At the GGA-PBEsol level, neutral V_{Au} (2-fold site) in tetragonal CsAuCl3 perovskite (space group I4/mmm) (30-atom cell, from the pure elements) shows a formation energy E_f of 1.00 eV.